[HSE12s] Zr2WVC4, thin film exposing the (11-20) face, about 8 Å thick, with Hf for the outermost Zr: DOS within ~0.2 eV of EF = 0.264 states/eV per atom
[PBEsol] (110)-oriented V4Pt5Au surface (P4/mmm), 3.8 Å film: DOS within ~0.2 eV of EF = 1.202 states/eV per atom
[HSE06] Pd5Sn, (110) film, about 9 Å thick ({111} on the underlying cubic axes), with Ni for the outermost Pd: DOS within ~0.2 eV of EF = 0.321 states/eV per atom, spin polarization ratio near the Fermi energy = -6.17 %, maximum local spin moment = 1.037 μB
[PBEsol] Mg2IrSi2 (P4/mbm), (100) surface, 9.3 Å film: DOS within ~0.2 eV of EF = 0.407 states/eV per atom
[HSE06] (100)-oriented Au4Cu5Zn surface (C2/m), 13.4 Å film (remark: doubtful): DOS within ~0.2 eV of EF = 0.238 states/eV per atom
[TASK] (100)-oriented Ni2HfGe2 surface (I4/mmm), 7.6 Å film: DOS within ~0.2 eV of EF = 0.814 states/eV per atom
[PBEsol] TiCrN (P4/nmm), (100) surface, 7.3 Å film (remark: doubtful): DOS within ~0.2 eV of EF = 0.620 states/eV per atom, spin polarization ratio near the Fermi energy = 12.71 %, maximum local spin moment = 1.319 μB
[r²SCAN+SOC] (110)-oriented Sc4PdAg3 surface (P4/mmm), 11.8 Å film (remark: doubtful: the k-mesh, or the interpolation on it, may be too coarse): DOS within ~0.2 eV of EF = 0.811 states/eV per atom